DFT results

r2SCAN predicts that Pt interstitial in a-Si2N2O (charge state 0, averaged over the lowest-energy site in each cell) (remark: this method missed its lab check; a learned potential made the glass; the guest binds to a flaw of the glass in some cells) has a distance from Pt to its nearest neighbor of 2.10 Å.